Calculated properties

Compound & Symmetry & Case & Method & Remark & Result & expt. \\
\hline
InGeS₃ & P3̄1m, trigonal & isolated sheet, 1-layer slab & PBEsol+D3(BJ) & - & CBM depth below vacuum 4.42 eV & - \\
UPtAl & P6̄2m, hexagonal & neutral platinum monovacancy (VPt) (next to 6 Al and 3 U), 27-atom simulation cell, with respect to the elemental phases & PET-OMat-S (machine-learned potential) & - & E_f 3.95 eV & - \\
Mg₄In₄Ga & Cm, monoclinic & - & DFT (LDA) & - & density of states within about 0.4 eV of the Fermi energy 0.405 states/eV per atom & - \\
Sr₄NiS₆ & R3̄c, rhombohedral & - & hybrid DFT (HSE06) & - & atomic volume 23.8 A^3/atom & - \\
V₃Ni₂ & I4/mmm, tetragonal & - & vdW-DF & - & density of states within about 0.2 eV of the Fermi energy 0.947 states/eV per atom & - \\
Hf7TiRu2 & P1 & - & DFT (r2SCAN) & - & density of states within about 0.4 eV of the Fermi energy 0.967 states/eV per atom; mixing enthalpy with respect to I4/m Ti₄Ru and I4/m Hf₄Ru 9.396 meV/atom & - \\
AcPtI & - & Br substituting for I in a sheet, 5.56% Br & hybrid DFT (HSE06) & doubtful: differences from other cells or methods may come from unequal k-meshes, smearings or other settings & thickness between the outermost atoms 8.348 angstrom; relative change in area per atom -0.111 % & - \\
Ti3Ru4Al & Pmmm & - & MACE-MPA-0 (machine-learned potential) & - & compression modulus 232 GPa & - \\
InGa₄AlSb₆ & P2, monoclinic & phosphorus incorporated on the antimony sublattice (PSb) (next to 1 Al, 2 Ga and 1 In), 1 out of 24 & hybrid DFT (HSE06) & - & theoretical largest gap near E_F 0.826 eV; theoretical energy gap between occupied and unoccupied states 0.826 eV & - \\
TiNi₁₂ & I4/mmm, tetragonal & neutral nickel monovacancy (VNi) (12-fold site), 26-atom supercell, Ti-rich conditions & N12 & doubtful: it includes the strain energy of another functional's geometry & E_f 1.22 eV & - \\
Co₆Si₃Ge & Cm, monoclinic & - & DFT (r2SCAN) & - & Si–neighbour distance averaged over the 8 closest atoms 2.312 angstrom; Ge–neighbour distance averaged over the 8 closest atoms 2.349 angstrom & - \\
NbVC & Pnma, orthorhombic & - & BLYP & doubtful: it includes the strain energy of another functional's geometry & formation energy from the elements -0.47 eV/atom & - \\
Y6GaTe5 & C2/m & - & hybrid DFT (HSE06) & - & theoretical E_g 0.00 eV & - \\
CeAu4Zn2 & I4/mmm & (100) surface, 6.9 Å film & rVV10 & - & density of states within about 0.2 eV of the Fermi energy 1.261 states/eV per atom; DOS spin polarization near E_F 67.16 %; largest local spin magnetic moment μ_spin 0.942 Bohr magnetons & - \\
Ca₂MnI₆ & - & isolated sheet & HSEsol & - & CBM depth below vacuum 2.88 eV & - \\
Zn₂Ag₃ & C2/m, monoclinic & - & DFT (r2SCAN) & - & crystal density 9.482 g/cm^3; average nearest-neighbour interatomic distance 2.712 angstrom; lattice parameter a 8.437 angstrom; lattice parameter b 4.131 angstrom; cell length c 5.903 angstrom; β (conventional cell) 129.3 ° & - \\
Na₂CdSiSe₄ (100) & I4̄2m, tetragonal & 11.2 Å thick film & PET-MAD-S 1.6 (machine-learned potential) & - & γ_surf 0.24 J/m2 & - \\
La₃Sc₂Ge₃ & P6₃/mcm, hexagonal & - & r2SCAN+SOC & - & density of states within about 0.4 eV of the Fermi energy 0.987 states/eV per atom & - \\
LiNbO3-type ZnPbO₃ & R3c, rhombohedral & neutral lead monovacancy (VPb), simulation box of 40 atoms & DFT (r2SCAN) & - & theoretical energy gap between occupied and unoccupied states 0.000 eV & - \\
TiBi₂ (100) & Fddd, orthorhombic & 4.3 Å thick film & r2SCAN+SOC & - & electron work function 4.38 eV & - \\
In7AlAs8 & R3m & neutral As vacancy (site 7 of 8), 48-atom cell & hybrid DFT (HSE06) & - & theoretical energy gap between occupied and unoccupied states 0.000 eV; largest local spin magnetic moment μ_spin 0.097 Bohr magnetons & - \\
WZ AlAs & - & - & HSE06@PBE & - & theoretical largest gap near E_F 2.426 eV; theoretical energy gap between occupied and unoccupied states 2.426 eV & AlAs (zincblende, F-43m): band gap = 2.15 eV (298 K) \\
Zr₆VGa₂ (101̄0) & P6̄2m, hexagonal & 13.0 Å thick film & DFT (PBEsol) & - & γ_surf 1.81 J/m2 & - \\
Ta₂Nb₄VN₇ & P6̄m2, hexagonal & - & vdW-DF3-opt2 & - & theoretical energy gap between occupied and unoccupied states 0.000 eV & - \\
IrCoCu2Al6 & P3m1 & neutral Cu-on-Co antisite, 40-atom cell & hybrid DFT (HSE06) & - & density of states within about 0.4 eV of the Fermi energy 0.186 states/eV per atom & - \\
wurtzstannite Cu₂ZnSnS₄ & - & niobium incorporated on the tin sublattice (NbSn), 1 out of 4 & DFT (LDA) & - & total magnetic moment per cell 0.926 Bohr magnetons; largest local spin magnetic moment μ_spin 0.640 Bohr magnetons & - \\
Zr₃SnN & Cmcm, orthorhombic & carbon incorporated on the nitrogen sublattice (CN), 1 out of 6 & DFT (r2SCAN) & - & density of states within about 0.4 eV of the Fermi energy 0.473 states/eV per atom & - \\
Fe₅PtPd₃Ni & P4mm, tetragonal & - & EAM (force field) & - & atomic volume 12.8 A^3/atom & - \\
La₂SbTe₃ (100) & P4/nmm, tetragonal & 11.1 Å thick film & DFT (r2SCAN) & - & electron work function 4.75 eV & - \\
brownmillerite-type Ca₂Al₂O₅ & - & - & HISS & - & theoretical largest gap near E_F 6.334 eV; theoretical energy gap between occupied and unoccupied states 6.334 eV & - \\
β-WB & Cmcm & (100) surface, 4.7 Å film & DFT (PBEsol) & - & density of states within about 0.2 eV of the Fermi energy 0.672 states/eV per atom & - \\
Pb4Sn2Te5Se & C2/m & - & DFT (PBEsol) & - & atomic volume 31.8 A^3/atom & - \\